DFT results

Formula & Symmetry & System & Method & Remark & Result \\
\hline
α-Al$_2$O$_3$ & - & interstitial Pt, spin state with total moment 0 μB for defect charge +2 and 1 μB for defect charge +1 & HISS & such values missed their lab check & vertical photoluminescence energy for electron capture at charge +2 2.82 eV; vertical optical ionization energy, electron to the conduction band, initial charge state +1 6.99 eV; vertical emission energy for recombination of a valence band hole with the defect in charge state +1 2.45 eV; vertical absorption energy for exciting a valence band electron to the defect at charge +2 6.62 eV \\
m-HfO$_2$ & - & pair made of substitutional S on the O site and interstitial H, charge-state-specific ground-state geometry & DFT (r2SCAN) & not checked against measurements & minimum principal component of the elastic dipole tensor, charge state +1, Fermi level at the valence band maximum (positive for expansion) -1.2 eV; middle principal elastic dipole moment at charge +1, Fermi level at VBM (sign convention: positive expands the crystal) 9.8 eV; highest elastic dipole principal value for the defect with charge +1, Fermi level at the top of the valence band (expansion positive) 22.4 eV \\
bare bixbyite In2O3(111) & - & Cl atom (in Cl3Ti; bonded to Ti, and to In of the surface) of reacted TiCl4 (split into Cl3Ti (on In and O) and Cl (on In)), coverage 0.56 per nm² & r2SCAN+rVV10 & other products may be lower & length of the Cl–Ti bond 2.52 Å; d(Cl–In_surf) 2.57 Å; height h above the top non-H atom of the adsorbate-free slab 1.4 Å \\
wurtzite AlN & P63mc & S on N's site next to a vacancy of N, charge +1, spin 1/2, about C1 symmetry, nucleus: N with 4 Al at 1.87 to 1.89 Å, 4.52 Å from the atom with the most spin & r2SCAN on HSE06 geometries & in a test radical the isotropic part was over 25% off the all-electron value & a$_{iso}$(¹⁴N) 20.8 MHz; nitrogen-14 anisotropic hyperfine parameter (A∥ − a)/2 2.42 MHz \\
AlRu & Pm-3m & Y diffusion by exchange with a vacancy, replacing ruthenium, with a ruthenium-site vacancy as its partner & PBEsol on r2SCAN geometries & the same calculation in r2SCAN missed its lab check; an upper bound & activation energy of diffusion at a fixed vacancy concentration 2.02 eV \\
Si$_4$O$_5$N$_2$ layer on the (001) surface of silicon & - & O atom (bonded to 3 Si at 1.73 to 1.80 Å; 0.2 Å from the defect's centre; 2.0 Å into the amorphous Si4O5N2 from the interface) at an N vacancy (charge +1; 1.9 Å into the amorphous Si4O5N2 from the interface) in a stack & r2SCAN ΔSCF on HSE06 geometries & atoms' shifts narrowly missed their lab check; one small model of the interface; atoms move off their sites & O 1s BE shift vs. the same atom without the defect 1.95 eV \\
diamond cubic Si & Fd-3m & Au on Si's site next to Sb on Si's site, charge -1, spin 1/2, about Cs symmetry, nucleus: Si with 4 Si at 2.36 to 2.37 Å, 5.89 Å from the atom with the most spin, mean of 2 alike & hybrid DFT (HSE06) & the isotropic part lacks core polarization & isotropic hyperfine interaction with the ²⁹Si nucleus -32.6 MHz; anisotropic ²⁹Si hyperfine constant b (A∥ = a + 2b) -4.27 MHz \\
SiGe (F-43m) with Be on 3.12% of the Si sites (7.3×10²⁰ cm⁻³) & - & ordered alloy, periodic array of neutral dopants, at the undoped r2SCAN lattice, no spin-orbit coupling & HSE06 on r2SCAN geometries & not checked against measurements & rigid-band E$_V$ − E$_F$ of the undoped host at the same hole density 0.446 eV; N(E$_F$) of the undoped host with rigid bands at the same hole concentration 5.4e+21 per eV per cm³ \\
(101) surface of α-cristobalite SiO$_2$ with 4.9 Q³ silanols/nm² & - & band of the N-C stretch of CH2 bonded to C and N (mixed with the N-C stretch of CH3 bonded to N; one mode per cell) at the reacting site before the step O-Hf(NEtMe)(OH)2* + H2O → O-Hf(OH)3* + HNEtMe (earlier: Hf(NEtMe)4 binds at O-H and loses NEtMe as HNEtMe, then H2O replaces the grafted group's NEtMe with OH, releasing HNEtMe (twice)), cell area 1.6 nm² & rev-vdW-DF2 & - & average length of the stretching bonds 1.462 Å \\
surface reaction Ti(C$_6$H$_6$)$_2$* → Ti(C$_6$H$_6$)* + C$_6$H$_6$* over Si-terminated C54-phase TiSi$_2$(111) pre-covered by 8.8 Cl atoms per square nanometre & - & surface cell area 1.82 nm² & harmonic transition-state theory on optB88-vdW//rev-vdW-DF2 & the same calculation in rev-vdW-DF2 missed its lab check on clean surfaces' barriers; the surface itself rearranges; an adsorbed state may be short-lived; the layer has a lower arrangement that the search missed; the barrier may be far too high, as the path may not begin at the reactant's lowest pose; the layer rearranges into a higher form than its reference, and a lower one may exist; may include a further rebuilding of the surface; DFT didn't follow the whole path; may be too fast, as any rise to the separated fragments isn't counted & log10 k$_f$(200 °C) in s⁻¹ 10.5; log10 k$_f$(300 °C) in s⁻¹ 10.9; log10 k$_f$(400 °C) in s⁻¹ 11.1 \\
gas-phase ligand exchange WH2Cp2 + SiH2I2 → WHCp2I + SiH3I & - & - & ωB97M-V//ωB97X-D3(BJ) & not checked against measurements & enthalpy of reaction at 298 K -12.1 kJ/mol; Gibbs free energy of the products relative to the reactants at 100 °C and 1 bar -10.4 kJ/mol; Gibbs free energy of the products relative to the reactants at 200 °C and 1 bar -9.7 kJ/mol; Gibbs free energy of the products relative to the reactants at 300 °C and 1 bar -9.1 kJ/mol; Gibbs free energy of the products relative to the reactants at 400 °C and 1 bar -8.3 kJ/mol \\
aqueous oxidation of the Si-H bond of Si(CH3)3-H (a cluster model of hydrogen-rich SiC or SiCO) by H2O2 & - & extra explicit H2O: 3, etchant: 1 mol/L, mechanism: one-step oxidation & ωB97M-V/SMD//B3LYP-D4 & this method missed its lab check; B3LYP-D4 and ωB97M-V disagree, so the saddle may be misplaced; probably too high, as this functional overestimates saddles with a long O-O bond & gas-phase electronic contribution to ΔG‡ at 25 °C 96.7 kJ/mol; continuum solvation component of the Gibbs free energy barrier at 25 °C 28.8 kJ/mol; zero-point energy contribution to the Gibbs free energy of activation at 25 °C -7.4 kJ/mol; thermal enthalpy contribution to ΔG‡ at 25 °C 1.8 kJ/mol; entropy term (-TΔS) of the free energy barrier at 25 °C 45.2 kJ/mol \\
cyclo[CCCH$_2$CH$_2$CCHCH$_2$CH]_ads → cyclo[CCCH$_2$CH$_2$CCCH$_2$CH]_ads + H_ads at the iridium (100) surface & - & - & r2SCAN+rVV10//rev-vdW-DF2 & the same calculation in rev-vdW-DF2 missed its lab check & forward barrier E$_a$,fwd, referenced to the adsorbed reactant 0.13 eV \\
Si$_2$CN$_4$ & Aea2 & substitutional Ir on the Si site & r2SCAN with HSE06 band edges & spin-orbit coupling matters here, and is left out; less sure for a partly filled d or f shell; a charge may not be stable; an unsure finite-size correction; the carriers may be the host's own; the host's gap may be too narrow & transition level ε(-3/-4) measured from the VBM 5.50 eV; transition level ε(-3/-4) measured down from the CBM 0.27 eV \\
vitreous Y$_2$Si$_2$O$_7$ & - & one Kr atom, at one cell's bottleneck, in a ring of 4 Y, 1 Si and 5 O atoms, centred 1.51 Å from the nearest atom of the undisturbed glass, closest contact Kr to O 2.53 Å & r2SCAN+rVV10 & not checked against measurements; a learned potential made the glass; bonds of the glass change; counted from a lower form of the glass; a lower path may be missing & permeation barrier (highest point on the lowest-barrier path through the glass, relative to the free gas) 4.64 eV; energy barrier for diffusion along the easiest path through the glass (highest point minus lowest-energy site) 3.58 eV; zero-point vibrational energy correction to the permeation barrier height 0.02 eV \\
cubic Y$_2$O$_3$ & Ia-3 & pair made of substitutional Ca on the Y site and substitutional Si on the Y site, charge 0, C1 symmetry, local vibrational mode: the 3rd highest of 4, mainly a stretch of O-Si & DFT (r2SCAN) & its lab check passed, but had no case like this & harmonic frequency 759 cm^-1; harmonic wavenumber for ²⁸Si → ³⁰Si isotopic substitution at the Si atom of the defect 750 cm^-1; harmonic vibrational frequency with ¹⁸O substituted for ¹⁶O at an O site 1.69 Å from the defect Si atom 744 cm^-1 \\
bare tetragonal SrTiO3(001), SrO-ended & - & ordered monolayer of the amine C8H19N (R-NH2 → RNH2*, R = octyl) & optB88-vdW on rev-vdW-DF2 geometries & this kind of calculation missed its lab check & energetically most favourable coverage on a per-molecule basis, of 3.3 and 4.95 4.95 molecules/nm² \\
OH/H-terminated Si$_{0.5}$Ge$_{0.5}$(100) (OH on Si and H on Ge of each dimer, alternating sides along the row) & - & C atom (in C8H25HfN4; bonded to 3 H and N; C-N 1.44 Å; one of 6 alike) of reacted Hf(NMe2)4 (turned into C8H25HfN4 (with H from the slab, on O)), adsorption density 0.82 nm⁻² & PBEsol ΔSCF on r2SCAN+rVV10 geometries & its lab check passed, but had no case like this; one random arrangement of the alloy; other products may be lower & C 1s core-level binding energy (CLBE, from the surface's pre-adsorption vacuum level, aligned to one measured peak) 290.21 eV \\
RuSi & Pm-3m & free-standing 1.86 nm thick (110) film, 9 atomic layers, 300 K, current along [1-10] & PBEsol + non-self-consistent spin-orbit coupling on rescaled r2SCAN geometries & not checked against measurements & ballistic conductance per unit width for a Fermi level shift of -0.2 eV 11.2 G₀/nm; ballistic conductance per unit width for a Fermi level shift of -0.1 eV 10.8 G₀/nm; ballistic conductance per unit width for a Fermi level shift of +0.1 eV 9.38 G₀/nm; ballistic conductance per unit width for a Fermi level shift of +0.2 eV 8.37 G₀/nm \\
amorphous In-Ga-Zn-O (In:Ga:Zn = 1:3:6) & - & Ga atom (bonded to 3 O and 1 H; to 4 O without the defect; 1.69 Å from the defect) at an O vacancy holding one H (charge +1; as H on metal; the missing O was bonded to 2 Ga and 1 Zn; nearest metals Ga at 1.8 Å, Ga at 1.8 Å, Zn at 2.6 Å, Zn at 3.2 Å and Ga at 3.4 Å) & HSE06 on r2SCAN geometries & such values missed their lab check; a learned potential made the glass & ⁷¹Ga NMR quadrupolar coupling parameter C_Q 19.2 MHz \\
Ge(110), with one H on each top Ge atom & - & etch step (*Ge)(*GeH)2GeBr + H2O(g) → (*Ge)(*GeH)GeBr(OH) + *GeH2 (H2O breaking the Ge-Ge chain bond), 1.36 nm² cell & transition-state theory on r2SCAN+rVV10 & this method missed its lab check on barriers & log₁₀ of the barrier-crossing rate (s⁻¹ per free site) from the gas phase at 25 °C and 1 Torr -35.8; log₁₀ of the barrier-crossing rate (s⁻¹ per free site) from the gas phase at 250 °C and 1 Torr -19.4; log₁₀ of the barrier-crossing rate (s⁻¹ per free site) from the gas phase at 600 °C and 1 Torr -10.5; log10 of the rate constant in s⁻¹ for reaction from the adsorbed state at 25 °C -30.3; log10 of the rate constant in s⁻¹ for reaction from the adsorbed state at 250 °C -12.8 \\
wurtzite GaN & P6$_3$mc & pair made of substitutional Ge on the Ga site and substitutional Mn on the Ga site, charge 0, spin 5/2, about C1 symmetry, nucleus: Ga with 4 N at 1.89 to 2.01 Å, 3.18 Å from the atom with the most spin & hybrid DFT (HSE06) & - & nuclear quadrupole coupling constant (NQCC) of gallium-69 19.2 MHz; quadrupolar asymmetry parameter η$_Q$ 0.87; site spin magnetisation (Voronoi-cell integration) 0.010 electrons; local s-channel spin population (PAW-sphere projection) 0.002 electrons; net p-electron spin within the atom's projector augmented-wave sphere 0.003 electrons; d-projected spin magnetization within the atom's PAW sphere 0.003 electrons \\
reaction of the SiGe model cluster Ge(SiH$_3$)$_3$-SiH$_3$ with HF$_2$⁻ and NH$_4$⁺ in water that breaks the Ge–Si bond & - & direct mechanism with no adduct intermediate, 3 additional explicit waters, preformed etchant complex at 1 mol/L & ωB97M-V/SMD//B3LYP-D4 & this method missed its lab check & G$_{rel}$ of the reactant complex (RC) at 25 °C, with the infinitely separated reactants set to zero 29.1 kJ/mol; Gibbs energy of the transition state relative to the separated reactants (Ge-F forms, Si-F forms, Ge-Si breaks and H transfer, 25 °C) 183.2 kJ/mol; Gibbs free energy of the product complex relative to the separated reactants at 25 °C 32.0 kJ/mol \\
PtO(acac)* → PtO* + acac* on Pt(111) & - & acac: acetylacetonate & r2SCAN+rVV10//rev-vdW-DF2 & this method puts whole depositions too far uphill & reaction energy relative to isolated adsorbed species, without coadsorbate interactions 0.56 eV \\